Simulation summary

Task: estimate the PBEsol on HSE06 geometries result for a silicon–tungsten defect pair (SiHf–WHf) in monoclinic hafnium oxide (charge -2, spin 1, about C1 symmetry, nucleus: O with 1 Si at 1.67 Å, 1 Hf at 2.15 Å and 1 W at 2.15 Å, 2.15 Å from the atom with the most spin) (remark: may be spin-contaminated).
Answer: ¹⁷O A_iso 24.0 MHz, anisotropic part b of the ¹⁷O hyperfine interaction (A∥ = a_iso + 2b) 5.48 MHz, ¹⁷O quadrupolar coupling constant C_Q -3.43 MHz and spin-up minus spin-down electron count in the atom's Voronoi cell 0.028 electrons

Q: What does rev-vdW-DF2 give for the band of the bend of OH bonded to Si (mixed with the Si-O stretch of OH bonded to Si; motion of the slab's own bonds; the 2nd highest in wavenumber of 3 such; one mode per cell) at the reacting site after the step Ge-O-H* + HfCl4 → Ge-O-HfCl3* + HCl (earlier: GeCl4 binds at O-H and loses Cl as HCl, then H2O replaces the grafted group's Cl with OH, releasing HCl (three times)) on α-cristobalite SiO2(101) with 4.9 single silanols per nm² (1.6 nm² cell) (remark: not checked against measurements; the product may have lower forms)?
A: The IR intensity per cell with the field normal to the surface is 5.6 km/mol.